| formula | symmetry | method | density of states within about 0.2 eV of the Fermi energy [states/eV per atom] | Hill-averaged shear modulus GH [GPa] | VRH-averaged elastic modulus E [GPa] | polycrystalline Poisson's ratio ν (Hill average) | longitudinal sound velocity vl (polycrystalline) [km s⁻¹] | transverse wave speed cT in a polycrystalline solid [km s⁻¹] |
|---|---|---|---|---|---|---|---|---|
| Ti5Ga | Cmmm | GGA-PBEsol | 1.247 | 47.49 | 126.1 | 0.328 | 5.897 | 2.984 |